- F-terminated m-ZrO2(-111) (18.0 F nm⁻²), reaction Zr* + DME(g) → Zr(DME)* (DME = 1,2-dimethoxyethane) at a top Zr atom (originally bonded to 6 F; already out on the surface, 6.4 Å from its lattice site), with surface reconstruction, 1.33 nm² surface cell: HSE06-D3(BJ)//r²SCAN+rVV10 (remark: not checked against measurements; includes a rearrangement of the surface; the surface has many rebuilt forms, and lower ones may exist; the surface is metastable, as it has a lower form) reaction energy of ligand uptake -2.13 eV
- (11-20)-oriented α-AlF3, reaction Al* + F* + C2H6(g) → Al(C2H5)* + HF(g) at a top Al atom (originally bonded to 5 F), 1.39 nm² surface cell: r²SCAN+rVV10 (remark: not checked against measurements) reaction energy of ligand uptake 1.88 eV
- CaF2(111), reaction Ca* + F* + SiI4(g) → CaI* + SiFI3(g) at a top Ca atom (originally bonded to 7 F), 1.52 nm² cell: ωB97M-V//r²SCAN+rVV10 (remark: not checked against measurements) reaction energy of ligand uptake -0.80 eV
- fluorinated bixbyite In2O3(111), with 3.4 F per nm², reaction In* + N2H4(g) → In(N2H4)* at a top In atom (originally bonded to 3 O and 3 F), 1.78 nm² cell: RPBE//r²SCAN+rVV10 (remark: not checked against measurements; a state may be metastable) reaction energy of ligand uptake -0.15 eV
- HfF4(100) with one added HfF4 unit, reaction Hf(OCH3)2* + F* + Si(CH3)3(OCH3)(g) → Hf(OCH3)3* + SiF(CH3)3(g) at the added Hf atom (originally bonded to 6 F), 1.52 nm² cell: RPBE//r²SCAN+rVV10 (remark: not checked against measurements) reaction energy of ligand uptake -0.55 eV
- β-ZrF4(100) with one added ZrF4 unit, reaction Zr(CH3COO)3* + F* + CH3COOH(g) → Zr(CH3COO)4* + HF(g) at the added Zr atom (originally bonded to 6 F), 1.54 nm² surface cell: HSE06-D3(BJ)//r²SCAN+rVV10 (remark: not checked against measurements; a state may be metastable; crowded by its periodic images) reaction energy of ligand uptake 0.19 eV
- SnF4(001), reaction SnI* + F* + SiI4(g) → SnI2* + SiFI3(g) at a top Sn atom (originally bonded to 6 F), 1.65 nm² cell: r²SCAN+rVV10 (remark: not checked against measurements; a state may be metastable) reaction energy of ligand uptake 0.17 eV
- CoCl2(10-14) carrying one additional CoCl2 formula unit, reaction Co(NMe2)* + Cl* + HNMe2(g) → Co(NMe2)2* + HCl(g) at the added Co atom (originally bonded to 4 Cl), 1.49 nm² surface cell: r²SCAN+rVV10 (remark: not checked against measurements) reaction energy of ligand uptake 0.51 eV
- 5-coordinated surface site of ScF3 (100), reaction Sc* + PEt3(g) → Sc(PEt3)* at a top Sc atom (originally bonded to 5 F), 1.62 nm² surface cell: rev-vdW-DF2//r²SCAN+rVV10 (remark: not checked against measurements; includes a rearrangement of the surface) reaction energy of ligand uptake -1.56 eV
- 5-coordinated surface site of CrF3 (01-12), reaction Cr(acac)* + F* + Hacac(g) → Cr(acac)2* + HF(g) at a top Cr atom (originally bonded to 5 F), 1.27 nm² surface cell: HSE06-D3(BJ)//r²SCAN+rVV10 (remark: not checked against measurements; a state may be metastable; crowded by its periodic images) reaction energy of ligand uptake -0.27 eV
- amorphous SiO2 with 1.4 free OH per nm², reaction Si(OCH3)* + CH3OH(g) → Si(OCH3)2* + H* (on O) at a top Si atom (originally bonded to 4 O), 1.45 nm² cell: HSE06-D3(BJ)//r²SCAN+rVV10 (remark: not checked against measurements; a state may be metastable; another Si also takes a fifth neighbour, which the equation doesn't show; one patch of a glass that a learned potential made; the site is in a strained three-membered ring; the surface is metastable, as it has a lower form) reaction energy of ligand uptake -1.02 eV
- NiCl2(10-14) carrying one additional NiCl2 formula unit, reaction Ni* + Cl* + HI(g) → NiI* + HCl(g) at the added Ni atom (originally bonded to 4 Cl), 1.44 nm² surface cell: ωB97M-V//r²SCAN+rVV10 (remark: not checked against measurements) reaction energy of ligand uptake -0.26 eV
- fluorinated α-Al2O3(0001), θ(F) = 10.2 nm⁻², reaction Al(SCH3)2* + F* + CH3SH(g) → Al(SCH3)3* + HF(g) at a top Al atom (originally bonded to 3 F and 3 O), with surface reconstruction, 1.37 nm² surface cell: HSE06-D3(BJ)//r²SCAN+rVV10 (remark: not checked against measurements; a state may be metastable; the surface has many rebuilt forms, and lower ones may exist) reaction energy of ligand uptake 0.40 eV
- BaF2(111), reaction Ba* + F* + HCl(g) → BaCl* + HF(g) at a top Ba atom (originally bonded to 7 F), 1.48 nm² cell: RPBE//r²SCAN+rVV10 (remark: not checked against measurements) reaction energy of ligand uptake -0.12 eV
- W(110) (one adatom), reaction W(CO)4* + CO(g) → W(CO)5* at the added W atom (originally bonded to 4 W), 1.77 nm² surface cell: rev-vdW-DF2//r²SCAN+rVV10 (remark: not checked against measurements; a state may be metastable) reaction energy of ligand uptake -1.32 eV
- fluorinated Y2O3(111) surface of the bixbyite phase at a F coverage of 3.1 nm⁻², reaction Y(HCOO)2* + F* + HCOOH(g) → Y(HCOO)3* + HF(g) at a top Y atom (originally bonded to 3 O and 3 F), 1.94 nm² surface cell: ωB97M-V//r²SCAN+rVV10 (remark: not checked against measurements; a state may be metastable) reaction energy of ligand uptake 0.11 eV
- adsorbate-free NiO(100), reaction NiCl2* + NH3(g) → NiCl2(NH3)* at a top Ni atom (originally bonded to 5 O), 1.38 nm² surface cell: RPBE//r²SCAN+rVV10 (remark: not checked against measurements) reaction energy of ligand uptake -0.39 eV
- LaCl3 (10-10), reaction La* + Cl* + HCOOH(g) → La(HCOO)* + HCl(g) at a top La atom (originally bonded to 8 Cl), 1.96 nm² surface cell: ωB97M-V//r²SCAN+rVV10 (remark: not checked against measurements) reaction energy of ligand uptake -0.33 eV
- 5-coordinated surface site of GaF3 (01-12), reaction Ga* + F* + CF3COOH(g) → Ga(CF3COO)* + HF(g) at a top Ga atom (originally bonded to 5 F), 2.01 nm² surface cell: r²SCAN+rVV10 (remark: not checked against measurements) reaction energy of ligand uptake -1.07 eV
- GaN(0001) with 3 F per 4 outermost Ga atoms, reaction Ga* + F* + H(Me2amd)(g) → Ga(Me2amd)* + HF(g) (Me2amd = N,N'-dimethylacetamidinate) at a top Ga atom (originally bonded to 3 N and 3 F), 1.40 nm² surface cell: rev-vdW-DF2//r²SCAN+rVV10 (remark: not checked against measurements; the polar slab has an unscreened field) reaction energy of ligand uptake -1.79 eV
- adsorbate-free MgO(100), reaction MgCl2(NMe3)* + NMe3(g) → MgCl2(NMe3)2* at a top Mg atom (originally bonded to 5 O), 1.41 nm² surface cell: HSE06-D3(BJ)//r²SCAN+rVV10 (remark: not checked against measurements; a state may be metastable) reaction energy of ligand uptake -0.29 eV
- amorphous HfOF2, reaction Hf(acac)2* + F* + Sn(acac)2(g) → Hf(acac)3* + SnF(acac)(g) at a top Hf atom (originally bonded to 6 F), 1.39 nm² cell: r²SCAN+rVV10 (remark: not checked against measurements; a state may be metastable; crowded by its periodic images; one site of one small amorphous model) reaction energy of ligand uptake -0.43 eV
- MgCl2(10-14), reaction Mg(dmae)* + Cl* + Hdmae(g) → Mg(dmae)2* + HCl(g) (dmae = 2-dimethylaminoethoxide) at a top Mg atom (originally bonded to 5 Cl), 1.56 nm² cell: HSE06-D3(BJ)//r²SCAN+rVV10 (remark: not checked against measurements) reaction energy of ligand uptake -0.32 eV
- InF3 (01-12), reaction In* + F* + Hdmae(g) → In(dmae)* + HF(g) (dmae = 2-dimethylaminoethoxide) at a top In atom (originally bonded to 6 F), 1.17 nm² surface cell: rev-vdW-DF2//r²SCAN+rVV10 (remark: not checked against measurements) reaction energy of ligand uptake -0.79 eV